wz-GaN:Ca,Sn with 4.17% Ca and 4.17% Sn as percentages of all cation sites, stress-free, one quasi-random Ga44Ca2Sn2N48 cell, single domain / r2SCAN+rVV10 (remark: not checked against measurements) / piezoelectric constant e33: 0.88 C/m² / piezoelectric constant e31: -0.46 C/m² / piezoelectric constant e15: -0.33 C/m² / piezoelectric constant e31,f of a clamped film: -0.71 C/m²
polar orthorhombic (Pca21) Hf₀.₅Zr₀.₅O₂ with Al on 6.25% of the cation sites and Ta on 6.25% of the cation sites, (001) film at 0% biaxial strain, one quasi-random Hf14Zr14Al2Ta2O64 cell, single domain, axis 1 the long one and 3 along the polarization as counted from fluorite / LDA (remark: not checked against measurements) / piezoelectric constant e33: -1.67 C/m² / piezoelectric constant e31: -1.72 C/m² / piezoelectric constant e32: -1.64 C/m² / piezoelectric constant e15: -0.27 C/m² / piezoelectric constant e24: 0.77 C/m²